Computed values

uncovered TiN(100) vs. amorphous Si3N4 functionalized with NH2 at 4.3/nm² and NH at 4.3/nm², initial uptake of SiH3(NSi2H6) with no inhibitor, precursor at 10 Pa; transition-state theory on optB88-vdW//r²SCAN+rVV10 (no better than guessing on published processes) (remark: r2SCAN+rVV10 missed its lab check on sticking probabilities; first steps on ideal surfaces, not a film's selectivity; one patch of a glass that a learned potential made; the limits are for a further step that takes 1 s or no time; the slab has a lower form; this approach missed its lab check on selectivity; uptake on Si3N4 may be too low; uptake on TiN(100) may be too high); lower limit of log10 of the uptake rate on TiN(100) over that on Si3N4 at 250 °C 6.5; lower limit of log10 of the uptake rate on TiN(100) over that on Si3N4 at 350 °C 5.2; upper limit of log10 of the uptake rate on TiN(100) over that on Si3N4 at 250 °C 7.8; upper limit of log10 of the uptake rate on TiN(100) over that on Si3N4 at 350 °C 7.4